With HSE06, we obtain for Ti5TaIr2 [P-4m2] (remark: doubtful: it includes the strain energy of another functional's geometry) a formation energy of -0.62 eV per atom.